Computed values

When a (010) slab of Al3 As2 In2 P3 in Imm2 (film thickness 8.1 Å) is calculated with r²SCAN, the surface energy is 0.8 J/m2.

When a (110) slab of Po2 Rb3 Se2 Ta1 in Fmm2 (film thickness 17.0 Å) is calculated with HSE06, the surface energy is 0.1 J/m2.